| compound | space group | system | method | remark | result |
|---|---|---|---|---|---|
| Co6 P4 Zn1 | P-6m2, no. 187 | - | DFT-r2SCAN | - | average volume per atom 11 Å^3/atom |
| Sc5InN6 | P2/m | - | DFT-PBEsol | - | lattice parameter a 5.508 Å; unit cell dimension b 3.186 Å; cell length c 7.778 Å; ρ_calc 5.154 g cm⁻³; average nearest-neighbour interatomic distance 2.223 Å; lattice parameter β (conventional cell) 90.31 deg |
| sodalite-type Cd₄Al₆O₁₂S | - | -3% axial strain in the [111] direction | DFT-PBE | doubtful: the result may have an error that comes from the set-up or the analysis | hole conductivity effective mass (directional harmonic mean) 5.958 m0 |
| beta-tridymite silica | - | +2.4% biaxial (0001) strain at constant perpendicular cell length | AM05 | doubtful | hole conductivity effective mass (directional harmonic mean) 1.481 m0 |
| Fe2 Ni3 Pt3 | C2/m, no. 12 | -1% equibiaxial strain in (001) | MACE-MPA-0 (machine-learned potential) | - | average volume per atom 13 Å^3/atom |
| Ag1 In1 | C2/m, no. 12 | - | DFT-PBEsol | - | lattice parameter a 5.079 Å; unit cell dimension b 3.488 Å; cell length c 4.847 Å; ρ_calc 9.161 g cm⁻³; average nearest-neighbour interatomic distance 2.851 Å; lattice parameter β (conventional cell) 109.9 deg |
| Al4 Cu15 | P4/mmm, no. 123 | +3% equibiaxial strain in (001) | DFT (LDA) | - | average volume per atom 12 Å^3/atom |
| La2RuMnO6 | Fm-3m | - | WC | - | magnetization M 0.4 μB/atom |
| Cd1 Mn5 Se1 | P4/mmm, no. 123 | - | DFT-PBEsol | - | magnetization M 0.0 μB/atom |
| Ge3 N8 Si3 | Pm, no. 6 | -1% axial strain in the [001] direction | PET-OMAD-S+D3(BJ) (machine-learned potential) | - | average volume per atom 11 Å^3/atom |
| Hf1 O8 Ti3 | Cm, no. 8 | - | revPBE | - | calculated direct gap E_g,dir 3.010 eV |
| tungsten triselenide | P-42₁m, no. 113 | - | DFT-r2SCAN | - | CBM effective mass 2.42 m0 |